Simulation summary

PBEsol gives tetragonal YNiSiN (100) [P4/nmm, No. 129] (9.0-Å-thick slab) a surface energy per unit area of 1.88 J/m^2.